First-principles data

DFT-r2SCAN predicts that hexagonal BaSrPd4In2 intermetallic (P-6m2) has a ħω_p of 5.09 eV, an RMS Fermi velocity of 6.97 ×10⁵ m/s, a resistivity–mean free path product (ρλ) of 14.0 ×10⁻¹⁶ Ω m², a smallest principal plasma frequency of 2.86 eV, a maximum Drude plasma frequency of 5.89 eV and a ρλ along the most favorable axis of 10.8 ×10⁻¹⁶ Ω m².
r2SCAN+U predicts that rhombohedral MgNiO2 (magnesium nickel oxide) (R-3m) has an abs(CQ) for Ni of 0.402 MHz, a position of the highest-frequency peak in the nickel NQR spectrum of 0.201 MHz, an EFG Vzz (O) of -0.191 ×10²¹ V/m², a quadrupole asymmetry parameter for oxygen of 0.00, an abs(CQ) for O of 0.118 MHz and a position of the highest-frequency peak in the oxygen NQR spectrum of 0.035 MHz.
DFT-r2SCAN gives cubic PuHfF6 (plutonium hafnium fluoride) (Fm-3m) a net spin moment of 0.7 μ_B/atom.
DFT-r2SCAN gives monoclinic ZrMn5P3 (zirconium manganese phosphide) (P21/m) a ρ × λ (worst axis) of 30.9 ×10⁻¹⁶ Ω m² and a current spin polarisation P of -5 %.
DFT-r2SCAN gives monoclinic Cs2H6TeO6Cl2 (P21/c) a ⟨q_Bader⟩(Cs) of 0.90 e, a ⟨q_Bader⟩(H) of 0.61 e, a ⟨q_Bader⟩(Te) of 3.48 e, a ⟨q_Bader⟩(Cl) of -0.78 e and a ⟨q_Bader⟩(O) of -1.23 e.
DFT-r2SCAN gives monoclinic Ti5Nb2Mo2 intermetallic (C2/m) an elastic tensor component C11 of 209 GPa, an elastic tensor component C12 of 104 GPa, an elastic tensor component C13 of 107 GPa, an elastic tensor component C22 of 221 GPa, an elastic tensor component C23 of 119 GPa and an elastic tensor component C33 of 221 GPa.
r2SCAN+U+rVV10 predicts that orthorhombic TlNiBr3 (thallium nickel bromide) (Pnma) has a mean Bader atomic volume of thallium of 28.8 Å³, a mean Bader atomic volume of nickel of 11.3 Å³ and a mean Bader atomic volume of bromine of 30.5 Å³.
DFT-r2SCAN gives tetragonal Zr2Ti5Ni2Al intermetallic (P4/mbm) a real part ε1 of the complex permittivity for 633 nm light of -1.1 and a dielectric loss factor ε″ at 633 nm wavelength of 26.
r2SCAN+rVV10 gives monoclinic palladium(II) bromide (C2/c) a mean Bader atomic volume of palladium of 19.3 Å³ and a mean Bader atomic volume of bromine of 30.5 Å³.
r2SCAN + SOC gives CdI2-type manganese(II) iodide an anisotropy constant K of -0.17 MJ/m³ and a magneto-crystalline anisotropy energy E_MCA of -0.10 meV per magnetic atom.
DFT-HSE06 gives triclinic C15H19NO2S (P-1) a calculated band gap of 2.5 eV.
DFT-r2SCAN predicts that monoclinic NiSi3 (nickel silicide) (P21/m) has a number of electrons in occupied 3d states per Ni atom of 8.8, an occupied Ni 3d band centre relative to EF of -3.89 eV, a number of electrons in occupied 3p states per Si atom of 2.8 and an occupied Si 3p band centre relative to EF of -5.04 eV.
r2SCAN+U gives triclinic Bi2MnF12 (bismuth manganese fluoride) (P1) a Mn spin moment magnitude (with SOC) of 2.44 μB and a net μ_spin (SOC) of 3.00 μB per formula unit.
r2SCAN+rVV10 shifted to the HSE06 gap gives Tl2HCl3 (P-1) a refractive index at 589 nm for light polarized at 57° to a of 1.97, a refractive index at 589 nm in a direction 47° from the b axis of 1.98 and a refractive index at 589 nm in a direction 43° from the b axis of 2.08.
DFT-r2SCAN predicts that Sc2MgMnC (P4/mmm) has a net spin moment of 0.0 μ_B/atom.
DFT-r2SCAN predicts that monoclinic TaPt8Zn2 intermetallic (C2/m) has a 450 nm reflectance of 58 %, a 550 nm reflectance of 58 %, a 633 nm reflectance of 59 % and a 650 nm reflectance of 59 %.